First-principles data

At the optB86b-vdW level, a bilayer of α-In2Se3-type In2S3 (fourfold side up) on α-In2Se3-type In2S3 (fourfold side down) in AbBcA AcBbA stacking (under a vertical pressure of 4 GPa, sites lettered from the bottom, anions in capitals) (remark: not checked against measurements; a layer's own planes slip at some shifts, so it may keep its form only by symmetry) shows an energy (enthalpy) relative to AbBcA BaCcB stacking of 350.35 meV per unit cell and an interlayer spacing between the facing atomic planes of 3.230 Å.